Calculated properties

Compound  Symmetry  Case  Theory  Result
As4Ga3Sb  No. 156  at the lattice parameters of Ga3AlAs4  r2SCAN  mean NN distance 2.415 Å; average distance from the Sb site to its 4 nearest neighbors 2.684 Å
S4Se2TiV2  No. 156  at the lattice parameters of V2CrS4Se2  LDA  net magnetization 0.1 μB/atom